Simulation summary

According to r2SCAN with half a core hole, an O atom (neighbours Ga at 1.87 Å (which has 4 O), Ga at 1.88 Å (4 O), Ga at 1.89 Å (4 O)) in amorphous phase of In-Ga-Zn-O with 3:1:2 cation stoichiometry (defect-free quenched configuration #7, spectral broadening 1 eV, measured ZnO peak used as the energy calibration standard) (remark: not checked against measurements; a learned potential made the glass) has a cross section at the 1st of 3 maxima in the O K-edge NEXAFS spectrum of 1.41 Mb, a maximum cross-section σ_max of O K-edge absorption peak 2 of 3 of 0.87 Mb and a photoabsorption cross-section σ at the 3rd of 3 O K-edge peaks of 0.40 Mb.
At the r2SCAN with a full core hole level, an O atom (neighbours Ga at 1.91 Å (which has 5 O), Ga at 1.92 Å (6 O), Ga at 1.96 Å (6 O)) in amorphous In-Ga-Zn oxide (In:Ga:Zn = 2:3:1) (defect-free, quenched sample 4, 1 eV broadening, energy scale calibrated to ZnO's measured peak) (remark: not checked against measurements; a learned potential made the glass) shows a cross section at the 1st of 3 maxima in the O K-edge NEXAFS spectrum of 1.24 Mb, a maximum cross-section σ_max of O K-edge absorption peak 2 of 3 of 1.14 Mb and a photoabsorption cross-section σ at the 3rd of 3 O K-edge peaks of 0.82 Mb.
According to r2SCAN with half a core hole, an O atom (neighbours Ga at 1.83 Å (which has 4 O), Zn at 1.91 Å (4 O), Zn at 1.91 Å (4 O)) in amorphous gallium-zinc oxide (1:2 Ga:Zn) (quenched structure 7 without defects, reorganized into a lower-energy form, spectrum broadened by 1 eV, energy scale aligned using the measured ZnO peak) (remark: not checked against measurements; a learned potential made the glass) has a cross section at the 1st of 3 maxima in the O K-edge NEXAFS spectrum of 1.10 Mb, a maximum cross-section σ_max of O K-edge absorption peak 2 of 3 of 0.93 Mb and a photoabsorption cross-section σ at the 3rd of 3 O K-edge peaks of 0.48 Mb.
According to r2SCAN with half a core hole, an O atom (of a hydroxyl; neighbours In at 2.15 Å (which has 6 O), In at 2.19 Å (6 O), In at 2.48 Å (6 O); H at 0.964 Å; 0.96 Å from the defect) at interstitial H (charge +1; as a hydroxyl; nearest metals In at 2.6 Å, Zn at 2.7 Å, In at 2.8 Å, Ga at 3.0 Å and In at 3.1 Å) in InGaZnO4 in a low-density amorphous state at 5.53 g/cm³ (broadened by 1 eV, energy scale aligned to the experimental peak of ZnO) (remark: not checked against measurements; a learned potential made the glass) has a cross section at the 1st of 3 maxima in the O K-edge NEXAFS spectrum of 1.33 Mb, a maximum cross-section σ_max of O K-edge absorption peak 2 of 3 of 1.08 Mb and a photoabsorption cross-section σ at the 3rd of 3 O K-edge peaks of 0.56 Mb.
According to LAK with a full core hole on r2SCAN geometries, an O atom (neighbours Ga at 1.90 Å (which has 4 O), Zn at 1.96 Å (4 O), Zn at 2.02 Å (4 O), In at 2.42 Å (5 O)) in amorphous phase of In-Ga-Zn-O with 2:1:2 cation stoichiometry (defect-free quenched configuration #7, spectral broadening 1 eV, measured ZnO peak used as the energy calibration standard) (remark: not checked against measurements; a learned potential made the glass) has a cross section at the 1st of 4 maxima in the O K-edge NEXAFS spectrum of 0.98 Mb, a maximum cross-section σ_max of O K-edge absorption peak 2 of 4 of 0.99 Mb, a photoabsorption cross-section σ at the 3rd of 4 O K-edge peaks of 0.37 Mb and an O K-edge absorption cross section at the 4th of 4 peaks of 0.44 Mb.
At the r2SCAN with a full core hole level, an O atom (neighbours Ga at 1.90 Å (which has 4 O), In at 2.09 Å (5 O), In at 2.22 Å (6 O), In at 2.43 Å (6 O); 2.0 Å from the defect) at an O vacancy (charge +2; the missing O was bonded to 2 In and 1 Ga; nearest metals Ga at 1.7 Å, In at 2.1 Å, In at 2.3 Å, In at 3.2 Å and Ga at 3.3 Å) in amorphous phase of In-Ga-Zn-O with 3:1:1 cation stoichiometry (broadened by 1 eV, energy scale aligned to the experimental peak of ZnO) (remark: not checked against measurements; a learned potential made the glass) shows a cross section at the 1st of 2 maxima in the O K-edge NEXAFS spectrum of 1.27 Mb and a maximum cross-section σ_max of O K-edge absorption peak 2 of 2 of 0.81 Mb.
At the LAK with a full core hole on r2SCAN geometries level, an O atom (neighbours Ga at 1.80 Å (which has 3 O), Ga at 1.95 Å (5 O), Zn at 1.95 Å (4 O); 2.7 Å from the defect) at an O vacancy (charge +2; the missing O was bonded to 1 In, 1 Ga and 1 Zn; nearest metals Ga at 2.4 Å, Zn at 2.6 Å, In at 2.6 Å, Ga at 2.8 Å and Ga at 2.9 Å) in amorphous phase of In-Ga-Zn-O with 1:4:1 cation stoichiometry (broadened by 1 eV, energy scale aligned to the experimental peak of ZnO) (remark: not checked against measurements; a learned potential made the glass) shows a cross section at the 1st of 5 maxima in the O K-edge NEXAFS spectrum of 0.38 Mb, a maximum cross-section σ_max of O K-edge absorption peak 2 of 5 of 0.92 Mb, a photoabsorption cross-section σ at the 3rd of 5 O K-edge peaks of 0.91 Mb, an O K-edge absorption cross section at the 4th of 5 peaks of 0.65 Mb and an O K-edge absorption cross section at the 5th of 5 peaks of 0.47 Mb.
According to LAK with a full core hole on r2SCAN geometries, an O atom (neighbours Zn at 1.99 Å (which has 4 O), Zn at 2.00 Å (4 O), Zn at 2.06 Å (4 O), In at 2.08 Å (5 O)) in amorphous indium-zinc oxide (1:5 In:Zn) (defect-free quenched configuration #3, spectral broadening 1 eV, measured ZnO peak used as the energy calibration standard) (remark: not checked against measurements; a learned potential made the glass) has a cross section at the 1st of 3 maxima in the O K-edge NEXAFS spectrum of 0.91 Mb, a maximum cross-section σ_max of O K-edge absorption peak 2 of 3 of 1.11 Mb and a photoabsorption cross-section σ at the 3rd of 3 O K-edge peaks of 0.38 Mb.